Simulation summary

Compound, Case, Method, Remark, log10[uptake rate on W(110) / uptake rate on SiO2] at 250 °C, log10[uptake rate on W(110) / uptake rate on SiO2] at 400 °C, log10[uptake rate on W(110) / uptake rate on SiO2] at 550 °C
"pair of bare W(110) and, as its reference, amorphous SiO2 with 4.1 OH/nm²", "initial uptake of MoCl5 after the inhibitor dichlorodimethylsilane (100 Pa; a layer with a one-molecule gap in each cell wherever it stays), P_prec = 10 Pa", transition-state theory on rev-vdW-DF2//r2SCAN+rVV10 (no better than guessing on published processes), "this method missed its lab check on sticking probabilities; first steps on ideal surfaces, not a film's selectivity; one patch of a glass that a learned potential made; the slab has a lower form; this approach missed its lab check on selectivity; uptake on SiO2 may be too low; uptake on W(110) may be too high", 2.0, 2.5, 2.8